Calculations on ordered Cd0.8Hg0.2Se0.4Te0.6 (010) (space group R3m) (4.5 Å thick layer) with SG4 yield an ionization potential of 5.33 eV.

Calculations on a 2D sheet of ordered Hf0.6Ti0.4SSe (space group Cm) (layer count 2) with optB88-vdW yield an ionization potential of 5.84 eV.

Calculations on silicon (100) (space group P21/m) (H-capped slab of thickness 14.2 Å) with PBEsol yield an ionization potential of 4.92 eV.

With r2SCAN, we obtain for a film with its surfaces parallel to the (100) planes of KNa2VO4 (approximately 14 Å thick, indexed in the unit cell of the ordered structure) an ionization potential of 6.43 eV.

With HSE06, we obtain for the (100) surface of InSbSe3 (space group Pnma) (10.1 Å film) an ionization potential of 5.99 eV.

With r2SCAN, we obtain for USbSe (100) (space group P4/nmm) (4.1 Å thick layer) an ionization potential of 4.48 eV.

With PBEsol, we obtain for barium magnesium fluoride (010) (space group Cmcm) (14.4 Å thick layer) an ionization potential of 8.32 eV.

Calculations on ordered AgCl0.5Br0.5 (110) (space group Fmm2) (8.1 Å thick layer) with HSE06 yield an ionization potential of 6.79 eV.

With HSE12, we obtain for KVSe2 (11-20) (space group P63/mmc) (3.5 Å thick layer) (remark: doubtful: the cells may differ in a second way, such as a distortion that only some of them made, so their differences needn't come from the stated change) an ionization potential of 4.75 eV.

Calculations on AuSn4Sb3 (010) (space group Pmn21) (8.0 Å thick layer) with PBEsol yield an ionization potential of 4.58 eV.

Calculations on the (100) surface of KSrBr3 (space group Cmcm) (8.8 Å film) with HISS+SOC yield an ionization potential of 7.34 eV.

Calculations on Rb2ZrCl2I4 (001) (space group C2/m) (19.2 Å thick layer) with HSE06 yield an ionization potential of 6.25 eV.